Calculated properties

Crystal; Symmetry; Case; Theory; Theoretical energy gap [eV]
AlGaInP₃; P3m1; +2.4% uniaxial strain along [0001]; HSE06@PBE; 1.9